| compound | functional | remark | result |
|---|---|---|---|
| amorphous 60ZrO2·40SrO | r2SCAN+rVV10 | a learned potential made the glass | density 4.97 g/cm³ |
| amorphous Si14As38Te11Se37 | r2SCAN+D3 | a learned potential made the glass | formation energy -0.093 eV/atom |